[r2SCAN meta-GGA] barium silver fluoride Ba₂AgF₈ (Immm, orthorhombic): magnetic moment = 0.00 μB/atom
[r2SCAN meta-GGA] iridium germanide IrGe₄ (P3₁21, trigonal): volume = 17.5 Å³/atom
[r2SCAN+rVV10] lead yttrium manganese telluride PbYMn₂Te₈ (Pmma, orthorhombic), wavelength: 633, thickness: 10: least plasma energy over polarisations = 0.27 eV, ratio of the second-greatest to the greatest of the three principal plasma energies = 0.96, reflectance at 633 nm = 39 %, plasmonic quality −ε1/ε2 at 633 nm = 0.00, lightness L* = 63, redness a* = 7
[r2SCAN meta-GGA] titanium molybdenum carbide Ti₃MoC₄ (P6₃/mmc, hexagonal): theoretical band gap = 0.00 eV
[r2SCAN meta-GGA] Ti₃P₂Se (P6₃/mmc, hexagonal): density = 4.85 g/cm³, energy above competing phases = 65 meV/atom, cohesive energy = 5.15 eV/atom, states at Fermi level = 0.66 per eV per atom
[r2SCAN+rVV10] palladium dioxide (PdO₂) (Pa3̄, cubic): volume = 9.7 Å³/atom
[r2SCAN meta-GGA] Pd₂B₂O₅ (Pmma, orthorhombic): density = 3.95 g/cm³, energy above competing phases = 218 meV/atom, cohesive energy = 5.33 eV/atom
[r2SCAN meta-GGA] intermetallic Ni₂Cu₃Zn₄Ga (P4/mmm, tetragonal): formation energy = -0.19 eV/atom